With DFT (r2SCAN), we obtain for VRu2Ga in P42/mmc (remark: doubtful) an electronic density of states near the Fermi level (within about 0.4 eV) of 0.377 states/eV per atom. With PET-OMat-S (machine-learned potential), we obtain for ordered CdS0.75Se0.25 in Pm an energy relative to the Pmn21 ordering of 2.079 meV atom⁻¹. Experimentally, SiO2 (amorphous, fused silica) has a band gap of 9.0 eV (298 K). With HSEsol, we obtain for SiO2 in Fd-3m a theoretical energy band gap of 7.22 eV. With N12, we obtain for Ge2Si3C2 in R3m (at 1.5 GPa) a theoretical energy band gap of 0.00 eV. With DFT (LDA), we obtain for FeV2S6 in C2/m (remark: doubtful) an electronic density of states near the Fermi level (within about 0.2 eV) of 0.425 states/eV per atom. With DFT (LDA), we obtain for SnTe2 in P63/mmc (remark: doubtful: it includes the strain energy of another functional's geometry) a ΔE relative to the pyrite structure of 16.79 meV atom⁻¹. Calculations on SrMnAl6 in P4/mmm with DFT (LDA) yield a total magnetic moment per atom of 0.28 μ_B/atom. Calculations on LiHSe in Cc with optB88-vdW yield a mean atomic volume of 18.5 A^3/atom.